DFT results

Within DFT (LDA), tetragonal Au₅Zn₃ (P4/mmm) ((001)-plane biaxial strain: +0.5%) is found to have a density of states within about 0.2 eV of the Fermi level of 0.231 states/eV per atom.
trigonal Se₆SnTaTi (P3m1) was studied in rVV10, where its density of states within about 0.2 eV of the Fermi level equals 0.385 states/eV per atom, its shear modulus (Hill average) equals 21.40 GPa, its Young's modulus (Hill average) equals 54.17 GPa, its elastic constant C11 equals 109.2 GPa, its elastic constant C12 equals 28.88 GPa and its elastic constant C13 equals 15.45 GPa.
orthorhombic CSi₆Sn₃ (Imm2) (+1% equibiaxial strain in (001), other strain components zero) was studied in mBEEF (remark: doubtful: the k-mesh, or the interpolation on it, may be too coarse), where its density of states within about 0.2 eV of the Fermi level equals 0.135 states/eV per atom.
Within SCAN, cubic Al₂CoNi (Fm3̄m) (lattice fixed to that of NiAgAl₂) is found to have a density of states within about 0.2 eV of the Fermi level of 0.256 states/eV per atom, a mean Fermi velocity of 8.016 10⁵ m/s, a spin polarisation near the Fermi level of 19.33 % and a largest spin moment on one atom of 1.417 μB.
Within AM05, rhombohedral CaCoGa₄Ni₂ (R3̄m) is found to have a density of states within about 0.2 eV of the Fermi level of 0.540 states/eV per atom.
Within DFT-r2SCAN, tetragonal C₂NiU (P4/nmm) is found to have a density of states within about 0.2 eV of the Fermi level of 0.438 states/eV per atom, a spin polarisation near the Fermi level of 36.00 % and a largest spin moment on one atom of 1.008 μB.
Within TPSS, tetragonal Sc₅SnTe₄ (I4/m) is found to have a density of states within about 0.2 eV of the Fermi level of 0.609 states/eV per atom.
tetragonal Al₅Co (P4/mmm) was studied in DFT-PBEsol, where its density of states within about 0.2 eV of the Fermi level equals 0.420 states/eV per atom, its shear modulus (Hill average) equals 51.41 GPa, its Young's modulus (Hill average) equals 132.2 GPa, its elastic constant C11 equals 227.2 GPa, its elastic constant C12 equals 45.29 GPa and its elastic constant C13 equals 55.10 GPa.
rhombohedral CGe₄Si₃ (R3m) ((112̄0)-plane biaxial strain: +3%) was studied in GFN1-xTB (tight binding), where its density of states within about 0.2 eV of the Fermi level equals 0.139 states/eV per atom, its energy relative to the unstrained cell equals 10.42 meV/atom and its mean in-plane stress, positive in tension equals 2.241 GPa.
tetragonal CaCo₂Si₂ (I4/mmm) was studied in DFT-r2SCAN, where its density of states within about 0.2 eV of the Fermi level equals 0.353 states/eV per atom, its shear modulus (Hill average) equals 90.82 GPa, its Young's modulus (Hill average) equals 217.5 GPa, its elastic constant C11 equals 255.2 GPa, its elastic constant C12 equals 78.97 GPa and its elastic constant C13 equals 65.60 GPa.
Within optPBE-vdW, tetragonal Cu₂In₂NiPdZr₂ (P4̄m2) is found to have a density of states within about 0.2 eV of the Fermi level of 0.443 states/eV per atom.
rhombohedral AsSb₂Te (R3̄m) was studied in optB86b-vdW (remark: doubtful), where its density of states within about 0.2 eV of the Fermi level equals 0.670 states/eV per atom and its mean Fermi velocity equals 9.789 10⁵ m/s.
Fe4STe3 (P4mm) (+3% biaxial strain in the (001) plane) was studied in DFT (LDA), where its density of states within about 0.2 eV of the Fermi level equals 0.865 states/eV per atom, its spin polarisation near the Fermi level equals 11.48 % and its largest spin moment on one atom equals 2.074 μB.
tetragonal AgMgPd₂ (P4/mmm) was studied in DFT-HSE06, where its density of states within about 0.2 eV of the Fermi level equals 0.208 states/eV per atom and its mean Fermi velocity equals 9.008 10⁵ m/s.
cubic Ti (Fm3̄m) was studied in DFT-r2SCAN, where its density of states within about 0.2 eV of the Fermi level equals 1.561 states/eV per atom and its mean Fermi velocity equals 3.483 10⁵ m/s.
Within DFT-r2SCAN, tetragonal AgPt₈ (I4/mmm) (lattice fixed to that of Fe₈Ag) is found to have a density of states within about 0.2 eV of the Fermi level of 0.622 states/eV per atom.